Computed values

1. In2GaAl3P6 [P3m1], neutral In vacancy (site 2 of 2), 36-atom cell, from the pure elements: DFT-LDA (remark: doubtful: it includes the strain energy of another functional's geometry) E$_{form}$ 4.05 eV
2. Au$_{6}$AgIn$_{3}$ [#11], $\mathrm{Au_{In}}^{0}$ (next to 1 Ag and 8 Au), 40-atom supercell, elemental reference states: SevenNet-0 (machine-learned potential) E$_{form}$ 0.66 eV
3. ordered Sn$_{0.5}$Ge$_{0.25}$Si$_{0.25}$O$_{2}$ [#44], $\mathrm{V_{O}}^{0}$ (site 1 of 4), 36-atom supercell, elemental reference states: DFT (PBEsol) E$_{form}$ 3.88 eV
4. ordered Y$_{3}$Sc$_{0.5}$Ga$_{0.5}$N$_{4}$ [#10], $\mathrm{V_{Y}}^{0}$ (site 3 of 4), 32-atom supercell, elemental reference states: hybrid DFT (HSE06) (remark: doubtful: it includes the strain energy of another functional's geometry) E$_{form}$ 10.23 eV
5. CaPt$_{3}$B [#6], $\mathrm{V_{Ca}}^{0}$, 30-atom supercell, elemental reference states: DFT (r2SCAN) E$_{form}$ 3.55 eV
6. ScHfIrCo [#216], $\mathrm{Ir_{Hf}}^{0}$, 32-atom supercell, elemental reference states: r2SCAN+rVV10 (remark: doubtful: it includes the strain energy of another functional's geometry) E$_{form}$ 2.06 eV
7. MgRh4In3 [I4/mmm], neutral Mg-on-In antisite (site 1 of 2), 32-atom cell, from the pure elements: DFT (r2SCAN) E$_{form}$ 0.10 eV
8. Ca$_{2}$AsI [#166], $\mathrm{F_{i}}^{0}$, 28-atom supercell, elemental reference states: SevenNet-l3i5 (machine-learned potential) E$_{form}$ -3.62 eV
9. ordered ZnS$_{0.25}$Te$_{0.75}$ [#1], $\mathrm{V_{Te}}^{0}$ (site 2 of 3), 32-atom supercell, elemental reference states: vdW-DF-cx (remark: doubtful: it includes the strain energy of another functional's geometry) E$_{form}$ 2.99 eV
10. BeZnSe$_{2}$ [#8], $\mathrm{Se_{i}}^{0}$, 32-atom supercell, elemental reference states: DFT (r2SCAN) E$_{form}$ 2.67 eV
11. Ta$_{8}$Al [#139], $\mathrm{V_{Ta}}^{0}$ (next to 2 Al and 12 Ta), 27-atom supercell, Al-rich conditions: DFT (PBEsol) E$_{form}$ 2.69 eV
12. KBa$_{2}$TlI$_{6}$ [#146], $\mathrm{V_{Ba}}^{0}$ (site 2 of 2), 30-atom supercell, elemental reference states: BEEF-vdW (remark: doubtful: it includes the strain energy of another functional's geometry) E$_{form}$ 6.51 eV
13. Ti$_{2}$Co$_{4}$Al$_{3}$ [#164], $\mathrm{Ti_{Co}}^{0}$ (8-fold site), 36-atom supercell, elemental reference states: hybrid DFT (HSE06) (remark: doubtful: it includes the strain energy of another functional's geometry) E$_{form}$ 2.39 eV
14. In6GaTe4Se3 [Cm], neutral In vacancy (site 3 of 6), 42-atom cell, from the pure elements: DFT (r2SCAN) E$_{form}$ 0.08 eV
15. LaPd$_{6}$In [#123], $\mathrm{V_{La}}^{0}$, 32-atom supercell, elemental reference states: SCAN+rVV10 (remark: doubtful: it includes the strain energy of another functional's geometry) E$_{form}$ 5.80 eV
16. Ga$_{5}$AlN$_{6}$ [#25], $\mathrm{O_{i}}^{0}$, 48-atom supercell, elemental reference states: DFT-LDA (remark: doubtful: it includes the strain energy of another functional's geometry) E$_{form}$ 1.19 eV
17. ScZrSnC [#187], $\mathrm{Zr_{Sc}}^{0}$, 32-atom supercell, elemental reference states: TM (remark: doubtful: it includes the strain energy of another functional's geometry) E$_{form}$ -0.44 eV
18. RbGeO$_{6}$I [#149], $\mathrm{Ge_{i}}^{0}$, 27-atom supercell, elemental reference states: OFR2 (remark: doubtful: it includes the strain energy of another functional's geometry) E$_{form}$ 0.52 eV
19. PdNiCu [I4mm], neutral Cu-on-Ni antisite, 27-atom cell, from the pure elements: PET-OMat-S (machine-learned potential) E$_{form}$ -0.27 eV
20. BaSn2Ge2 [I4/mmm], neutral Ba vacancy, 25-atom cell, from the pure elements: hybrid DFT (HSE06) (remark: doubtful: it includes the strain energy of another functional's geometry) E$_{form}$ 2.76 eV
21. Ag2RhCl6 [R-3], neutral Ag vacancy, 36-atom cell, from the pure elements: DFT (r2SCAN) (remark: doubtful: it includes the strain energy of another functional's geometry) E$_{form}$ 1.31 eV
22. Cd$_{4}$SnSe$_{5}$ [#12], $\mathrm{V_{Se}}^{0}$ (site 3 of 3), 30-atom supercell, elemental reference states: r2SCAN+D3(BJ)-ATM (remark: doubtful: it includes the strain energy of another functional's geometry) E$_{form}$ 3.00 eV
23. ordered In$_{0.5}$Ga$_{0.5}$As$_{0.5}$Sb$_{0.5}$ [#115], $\mathrm{Cu_{i}}^{0}$, 32-atom supercell, elemental reference states: DFT (r2SCAN) E$_{form}$ 1.48 eV
24. TiPd$_{14}$Sn [#123], $\mathrm{V_{Pd}}^{0}$ (site 4 of 5), 32-atom supercell, elemental reference states: DFT (PBEsol) E$_{form}$ 1.23 eV